| compound | symmetry | case | theory | result | expt. |
|---|---|---|---|---|---|
| MgTi4N5 | Immm | - | PBEsol | energy of formation -1.75 eV/atom | - |
| ordered Ge0.375Sn0.625 | I-42m | - | SevenNet-l3i5 (machine-learned potential) | volume 30.7 Å³/atom | - |
| Pt5Al | Cmmm | - | MEAM (force field) | bulk modulus 280 GPa | - |
| Sc2ZnGa | - | (110) film, about 9 Å thick, with Au for the outermost Ga | GAM | density of states within about 0.2 eV of the Fermi level 0.841 states/eV per atom | - |
| Mg2Zn2Al | - | (100) thin film, roughly 13 angstroms thick, using the ordered phase's crystallographic axes, outermost magnesium atoms replaced by lead | r²SCAN | work function 4.02 eV | - |
| Ni6In2N | Fm-3m | (111) surface, 4.3 Å film | LDA | work function 4.92 eV | - |
| TiCu2Ga | Fm-3m | (110) surface, slab thickness = 6.3 Å | MACE-MPA-0 (machine-learned potential) | surface energy 1.50 J/m2 | - |
| GdCuOSe | P4/nmm | (100) surface, slab thickness = 5.8 Å | r²SCAN | electron affinity 2.72 eV | - |
| chalcostibite copper antimony disulfide | Pnma | - | HSE06 | calculated band gap 1.68 eV | optical gap 1.5 eV (surface oxidised to antimony oxide, optical measurements) |
| BaLa2Zn3 | P4/mmm | - | HSE06 | density of states within about 0.2 eV of the Fermi level 0.610 states/eV per atom | - |
| triclinic La2W2O9 | - | Hf substituting for La (Hf_La) (site 2 of 2), substituted fraction x = 1/4 | r2SCANh | calculated widest gap near the Fermi level 3.258 eV; calculated gap between filled and empty levels 1.216 eV; net spin moment of the cell 1 μB; largest spin moment on one atom 0.660 μB | - |
| Ag4In4Se5S3 | P1 | - | HSE06 | density 5.325 g/cm³; mean distance to the nearest neighbour 2.538 Å; lattice constant a 6.929 Å; lattice constant b 7.280 Å; lattice constant c 8.543 Å; mean distance from S to its 4 nearest neighbours 2.531 Å | - |
| Hf2FeIr | Fm-3m | Co substituting for Fe (Co_Fe), substituted fraction x = 1/8 | r²SCAN | substitution energy -0.49 eV | - |
| AuCuGa2O4 | P-6m2 | - | HSE12s | calculated widest gap near the Fermi level 1.764 eV; calculated gap between filled and empty levels 1.764 eV | - |
| Ti8RuIr15Al8 | I-4m2 | - | PBEsol | density of states within about 0.4 eV of the Fermi level 0.278 states/eV per atom | - |
| Ta2CdBr6 | C2/m | - | HSE06+D3(BJ) | calculated band gap 0.00 eV | - |